Computed values

compound	space group	case	functional	remark	result	lab value
ordered CdTe$_{0.5}$Se$_{0.5}$	Cmmm	-	r²SCAN+rVV10	-	formation energy per atom -0.57 eV per atom	-
Ta2V4O15	P4/n	-	r²SCAN	-	formation energy per atom -2.67 eV per atom	-
ordered Ba$_{0.5}$Ca$_{3.5}$CdO$_5$	R$\bar{3}$m	-	HSE	-	formation energy per atom -2.53 eV per atom	-
CsPdPtGe$_2$	I$\bar{4}$m2	-	r²SCAN	-	net magnetization 0.00 μB per atom	-
ZnBeO$_2$	Pmc2$_1$	-	r²SCAN	-	energy separation to the next conduction band at the CBM 3.76 eV; minimum energy spacing between the highest and second-highest valence bands near the band edge 0.18 eV; smallest principal effective mass of holes 0.72 m_0; highest hole effective mass in any crystal direction 4.88 m_0; abs(E$_v$↑ − E$_v$↓) 0.00 eV; splitting between the top two valence bands at the VBM 0.23 eV	-
orthorhombic copper metagermanate	Pmma	-	r²SCAN+rVV10	-	crystallographic density D$_x$ 5.23 g/cm³; energy above the lowest-energy combination of other phases 61 meV atom⁻¹; cohesive energy 4.75 eV per atom	density = 5.1 g/cm³ (300 K)
GdY$_2$Sc$_2$ZrO$_8$(O$_2$)$_2$	Cm	-	r²SCAN	-	crystallographic density D$_x$ 5.46 g/cm³; energy above the lowest-energy combination of other phases 134 meV atom⁻¹; cohesive energy 6.50 eV per atom	-
Ca2Ir3Ga	R-3m	-	r²SCAN	-	formation energy per atom -0.59 eV per atom	-
beryllium tungstate	F$\bar{4}$3m	-	HSE	-	average volume per atom 19.7 Å³/atom	-
SrRu2Sn2	I4/mmm	-	r²SCAN	-	net magnetization 0.00 μB per atom	-
Ga$_7$As$_5$Se$_3$	P2$_1$3	-	r²SCAN+rVV10	-	formation energy per atom -0.51 eV per atom	-
Ba$_2$Nb$_2$O$_5$N	P4/mmm	-	r²SCAN	-	K$_0$ 188 GPa	-
Cd$_2$OF$_2$	Ibca	-	r²SCAN+rVV10	-	formation energy per atom -1.99 eV per atom	-
Li7BiGa4O12	Pmn21	-	r²SCAN+rVV10	-	rigidity modulus 42 GPa; elastic modulus 108 GPa	-
Ta$_3$C (10$\bar{1}$4) surface	R$\bar{3}$m	-	r²SCAN	-	surface energy γ 2.57 J/m²	-
CdGa2S4	C2	P on S's site	r²SCAN, against HSE06's band edges	-	donor ionization energy 2.09 eV; acceptor ionisation energy (E$_A$ − E$_V$) 1.32 eV; min(E$_T$ − E$_V$, E$_C$ − E$_T$) for the deepest defect level 1.32 eV; defect luminescence band maximum 1.04 eV; classical carrier capture barrier ΔE$_b$ 0.48 eV	-
SrCdFeGaO$_5$	P2$_1$2$_1$2$_1$	-	r²SCAN+U	-	rigidity modulus 57 GPa; elastic modulus 150 GPa	-
La$_2$Al$_3$Si$_3$	P3m1	-	r²SCAN	-	K$_0$ 79 GPa	-
GdAg$_8$Hg$_{16}$B$_7$Se$_{32}$	P$\bar{4}$	-	r²SCAN+rVV10	the magnetic order is undecided	net magnetization 0.11 μB per atom	-
Co24OsPt23	Cm	(311) surface	r²SCAN	-	E$_{ads}$ of H$_2$O (r2SCAN) -0.54 eV; E$_{ads}$ of NH$_3$ (r2SCAN) -1.21 eV; adsorption energy of H$_2$O relative to that of NH$_3$ at the r²SCAN level 0.66 eV	-
ZnBeS$_2$	I$\bar{4}$2d	-	a fit to the RPA's screening (on r²SCAN's bands)	-	reciprocal screening length 1.32 Å⁻¹	-
Rb$_3$Cr$_7$O$_{12}$	C2/m	-	r²SCAN	-	average volume per atom 11.9 Å³/atom	-
Pb$_9$Nb$_8$S$_{16}$F$_{18}$	P$\bar{3}$	-	r²SCAN	the magnetic order is undecided	net magnetization 0.13 μB per atom	-
BaBi$_2$Ru$_8$O$_{24}$	Cm	scheme: MBD-FI, parts: layers	HSE06+TS (on r²SCAN+rVV10's structures)	-	HSE06 exfoliation energy E$_{exf}$ with TS dispersion correction 29.1 meV/Å²	-
In	Fm-3m	(111) surface	r²SCAN+rVV10	-	surface energy γ 0.50 J/m²	In (I4/mmm): mean surface energy = 0.63 J/m² (generally measured just below the melting point)
PbLa$_3$Sb$_4$Se$_4$S$_8$	P1	-	r²SCAN+rVV10	-	elastic modulus 49 GPa	-
Cu$_2$MgGeSe$_4$	I$\bar{4}$	-	HSE06 with spin-orbit coupling	-	difference between the direct and fundamental band gaps (HSE06+SOC) 0.00 eV; E$_g$(HSE06) − E$_g$(HSE06+SOC) 0.07 eV	-
Na$_2$ZnGeTe$_4$	I$\bar{4}$	-	HSE	-	calculated bandgap energy 1.78 eV	-
InV3O9	C2/c	-	r²SCAN	-	net magnetization 0.00 μB per atom	-
TlBi5B10O24	Pm	-	HSE06+D3	-	net magnetization 0.00 μB per atom	-
tetragonal sodium orthophosphate	-	element: Na, temperature: 600, vacancies: 2	PET-MAD corrected by r²SCAN, by classical dynamics	-	activation energy for Na diffusion with 2% Na vacancies from MD with a DFT-corrected potential 0.32 eV	-
CsHf$_2$ZrTiN$_5$	R3m	-	r²SCAN+rVV10	-	rigidity modulus 104 GPa; elastic modulus 261 GPa	-